We ran DFT (PBE) on ordered Sn$_{0.5}$Ge$_{0.5}$O$_2$ (No. 65) and found that its Voigt–Reuss–Hill shear modulus is 94.20 GPa and its modulus of elasticity (Hill average) is 239.2 GPa.